Computed values

antipolar orthorhombic (Pbca) Hf0.5Zr0.5O2 doped with 6.25 cat.% Cd, charge-compensated by oxygen vacancies on 3.12% of the O sites, no applied stress, one SQS realization with cell contents Hf15Zr15Cd2O62; r²SCAN+rVV10; average effective coordination number of Cd 5.3; mean bond distance of Cd to its bonded neighbours 2.272 angstrom; average effective coordination number of Hf 6.6; mean bond distance of Hf to its bonded neighbours 2.123 angstrom; average effective coordination number of Zr 6.7; mean bond distance of Zr to its bonded neighbours 2.146 angstrom